First-principles data

| Formula | System | Theory | Remark | Result |
|---|---|---|---|---|
| hydroxylated monoclinic HfO2(-111), with 2.3 terminal OH and 2.3 bridging OH per nm² | reaction O-H* + O-Hf(C5H5)(NMe2)2* → (O)2Hf(C5H5)(NMe2)* + HNMe2 (later ligand exchange; following O-H* + HfCp(NMe2)3 → O-Hf(C5H5)(NMe2)2* + HNMe2; the grafted Hf is bonded to two O of the surface), 1.31 nm² cell | r2SCAN+rVV10 | not checked against measurements | ΔE_rxn (separated products) 0.96 eV; reaction energy to the adsorbed products, before desorption 0.35 eV; energy needed to release the adsorbed product into the gas phase 0.61 eV |
| α-quartz silica | substitutional Ge impurity at the Si site complexed with a substitutional C impurity at the O site, charge -1, spin 1/2, about C1 symmetry, nucleus: O with 2 Si at 1.61 to 1.62 Å, 3.53 Å from the atom with the most spin | DFT-HSE06 | - | ¹⁷O isotropic hyperfine coupling constant -3.18 MHz; ¹⁷O anisotropic HFCC A_aniso (A∥ = A_iso + 2A_aniso) -0.71 MHz; e²qQ/h for ¹⁷O -5.59 MHz; electric field gradient asymmetry parameter 0.18; Voronoi atomic spin population ρ 0.009 electrons; PAW-sphere p spin population of the atom 0.002 electrons |
| amorphous InGaZnO4 (cooled at 270 K/ps) | O atom (bonded to 1 In, 1 Ga and 1 Zn; to 1 In, 2 Ga and 1 Zn without the defect; 3.14 Å from the defect) at an O vacancy (charge +2; the missing O was bonded to 1 In and 2 Zn; nearest metals Zn at 1.9 Å, Zn at 2.3 Å, In at 2.4 Å, Zn at 3.3 Å and In at 3.3 Å) | HSE06 on r2SCAN geometries | such values missed their lab check; a learned potential made the glass | C_Q (e²qQ/h) of ¹⁷O 3.19 MHz |
| gas-phase reaction CH3CH2CH2N(CH3)CH3 → HN(CH3)2 + CH3CHCH2 | - | r2SCAN-D4//PBE0-D3(BJ) | not checked against measurements | molar reaction enthalpy at 298 K 77.2 kJ mol⁻¹ |
| isolated neutral Cl–Xe atom pair | different orbitals for different spins, lowest state found | scalar-relativistic LDA | unlike r2SCAN's | number of unpaired electrons (nα − nβ) at r = 0.35 Å 1; number of unpaired electrons (nα − nβ) at r = 0.6 Å 1 |
| lanthanum- and scandium-doped Pca2_1 Hf0.5Zr0.5O2 with the two dopants on 3.12% and 3.12% of the cation sites respectively and 1.56% of the O sites vacant for charge compensation | 0 GPa, Hf15Zr15LaScO63 quasirandom supercell, single configuration, single domain, 1-axis on the long axis, 3-axis on the polarization vector as defined from cubic fluorite | DFT-PBEsol | not checked against measurements | stiffness tensor element c44 82 GPa; stiffness tensor element c55 80 GPa; stiffness tensor element c66 113 GPa |
| MoBr4(ads) → MoBr3(ads) + Br(ads) on Mo(110) at a N precoverage of 8.0 nm⁻² | A = 1.12 nm² | harmonic transition-state theory on RPBE//rev-vdW-DF2 | the layer rearranges into a higher form than its reference, and a lower one may exist; an adsorbed state may be short-lived; it may split as it lands; the saddle has no imaginary mode on a rigid slab | log10 kf(200 °C) in s⁻¹ 8.1; log10 kf(300 °C) in s⁻¹ 8.9; log10 kf(400 °C) in s⁻¹ 9.5 |
| surface reaction CHCOH_ads → CCOH_ads + H_ads on single-crystal Ru(0001) | - | optB88-vdW//rev-vdW-DF2 | not checked against measurements | ΔrE for separately adsorbed species 0.07 eV |